Within r2SCAN+rVV10, hexagonal antiperovskite Ba3SbN is found to have a formation energy of -1.1 eV/atom. MgPdPtAl (space group F-43m) was studied in r2SCAN meta-GGA, where its reflectance at a wavelength of 450 nm equals 33 %, its reflectance at a wavelength of 550 nm equals 61 %, its reflectance at a wavelength of 633 nm equals 74 % and its reflectance at a wavelength of 650 nm equals 76 %. Within r2SCAN meta-GGA, YNi4Rh2 (space group I4/mmm) is found to have a N(E_F) of 0.79 per eV per atom. BaMg2CoH8 (space group P-3m1) was studied in r2SCAN meta-GGA, where its reflectance at a wavelength of 450 nm equals 7 %, its reflectance at a wavelength of 550 nm equals 5 %, its reflectance at a wavelength of 633 nm equals 10 % and its reflectance at a wavelength of 650 nm equals 11 %. C16H20N4O4 (space group P-1) was studied in HSE06 hybrid DFT, where its theoretical direct band gap equals 4.41 eV and its theoretical band gap with SOC equals 4.38 eV. Within HSE06 hybrid DFT, BaPdUO6 (space group P-31c) is found to have a theoretical VBM–CBM gap of 3.0 eV. Within r2SCAN meta-GGA, Cs2ZrMo3O12 (space group C2/c) is found to have a formation energy of -2.5 eV/atom. Within r2SCAN meta-GGA, the 121Sb Mössbauer spectrum of LaPdSbO6 (space group P-31c) is found to have an antimony isomer shift referenced to InSb of 7.36 mm/s, an eQV_zz(Sb) of -2.11 mm/s, an EFG tensor eigenvalue V_zz for Sb of 4.82 ×10²¹ V/m² and an EFG asymmetry (Sb) of 0.00. Li2CeSnCl8 (space group P-1) was studied in r2SCAN+rVV10, where its 5d orbital population per Ce atom (occupied states) equals 1.9, its 4f orbital population per Ce atom (occupied states) equals 1.0, its cerium 4f band centre (filled states only, valence band top at zero) equals -1.86 eV, its 5s orbital population per Sn atom (occupied states) equals 1.9, its tin 5s band centre (filled states only, valence band top at zero) equals -4.41 eV and its 5p orbital population per Sn atom (occupied states) equals 1.3. LiCoP3O9 (space group P212121) was studied in r2SCAN+U, where its Bader partial charge averaged over Li sites equals 0.92 e, its Bader partial charge averaged over Co sites equals 1.52 e, its Bader partial charge averaged over P sites equals 3.88 e and its Bader partial charge averaged over O sites equals -1.56 e. Within r2SCAN+U+rVV10, MnPaBr6 (space group R-3) is found to have a Bader partial charge averaged over Mn sites of 1.38 e, a Bader partial charge averaged over Pa sites of 2.33 e and a Bader partial charge averaged over Br sites of -0.62 e. Within r2SCAN meta-GGA, Ca4IrIn (space group P-1) is found to have an avg. Bader vol. (Ca) of 17.8 Å3, an avg. Bader vol. (Ir) of 38.7 Å3 and an avg. Bader vol. (In) of 68.3 Å3. Within r2SCAN meta-GGA, Ce4Tm11S22 (space group C2/m) is found to have a minimum Tm–S interatomic distance of 2.62 angstrom and a minimum Ce–S interatomic distance of 2.90 angstrom. C8H6ClNO3 (space group P4_3) was studied in r2SCAN+rVV10, where its abs(C_Q) for Cl equals 77.6 MHz and its highest pure quadrupole resonance frequency of chlorine equals 38.8 MHz. Ru3B (space group Cmcm) was studied in r2SCAN meta-GGA, where its formation energy equals -0.1 eV/atom. Within r2SCAN meta-GGA, Cu4TeSe2S (space group I-4) is found to have an avg. Bader vol. (Cu) of 14.2 Å3, an avg. Bader vol. (Te) of 31.5 Å3, an avg. Bader vol. (Se) of 26.1 Å3 and an avg. Bader vol. (S) of 22.8 Å3. Within r2SCAN meta-GGA, YbAuIn (space group P-62m) is found to have a 5d orbital population per Yb atom (occupied states) of 1.9, a centre of gravity of the occupied Yb 5d states with respect to the Fermi energy of -3.34 eV, a 4f orbital population per Yb atom (occupied states) of 13.7, a centre of gravity of the occupied Yb 4f states with respect to the Fermi energy of -0.32 eV, a 5d orbital population per Au atom (occupied states) of 9.5 and a centre of gravity of the occupied Au 5d states with respect to the Fermi energy of -5.13 eV. Within r2SCAN+rVV10, La3ZrO (space group Pm-3m) (remark: metallic, and in good metals electrons carry most of the heat) is found to have an electronic thermal conductivity at 300 K from the Wiedemann–Franz law (r2SCAN) of 13 W/(m K), a bulk modulus divided by modulus of rigidity of 2.17, a speed of longitudinal sound waves of 3.99 km s⁻¹, a shear sound velocity of 2.13 km s⁻¹, an average sound velocity of 2.38 km s⁻¹, a Debye temperature of 239 K and a κ_ph,min of 0.52 W/(m K). FeMoSbO6 (space group P4_2nm) was studied in r2SCAN+U, where its 3d orbital population per Fe atom (occupied states) equals 6.1, its iron 3d band centre (filled states only, valence band top at zero) equals -3.18 eV, its 4d orbital population per Mo atom (occupied states) equals 3.5, its molybdenum 4d band centre (filled states only, valence band top at zero) equals -5.16 eV, its 5s orbital population per Sb atom (occupied states) equals 0.7 and its antimony 5s band centre (filled states only, valence band top at zero) equals -9.76 eV. Within r2SCAN meta-GGA, YZrZn2 (space group P4/mmm) is found to have a modulus of rigidity (G) of 37.8 GPa, a Young's modulus (Y) of 98.5 GPa, a Poisson's ratio of 0.30, a crystallographic density D_x of 6.33 g/cm3, a bulk modulus under hydrostatic loading of 82.9 GPa and an A^U of 1.9. Within r2SCAN meta-GGA, YPt9In2 (space group P4/mmm) is found to have an EFG tensor eigenvalue V_zz for Y of -0.03 ×10²¹ V/m², an EFG tensor eigenvalue V_zz for In of -0.27 ×10²¹ V/m², an EFG asymmetry (In) of 0.00, an abs(C_Q) for In of 4.98 MHz and a highest pure quadrupole resonance frequency of indium of 0.830 MHz. Within r2SCAN meta-GGA, ThSi2-type plutonium disilicide (remark: metallic, and in good metals electrons carry most of the heat) is found to have a bulk modulus divided by modulus of rigidity of 1.62, a speed of longitudinal sound waves of 4.49 km s⁻¹, a shear sound velocity of 2.61 km s⁻¹, an average sound velocity of 2.90 km s⁻¹, a Debye temperature of 324 K and a κ_ph,min of 0.76 W/(m K). γ-lithium thiophosphate was studied in HSE06 hybrid DFT, where its theoretical direct band gap equals 3.93 eV and its theoretical band gap with SOC equals 3.93 eV. Within r2SCAN+U, Ag5Ni2F12 (space group C2/m) is found to have an E above hull of 31 meV/atom and a crystallographic density D_x of 5.59 g/cm3.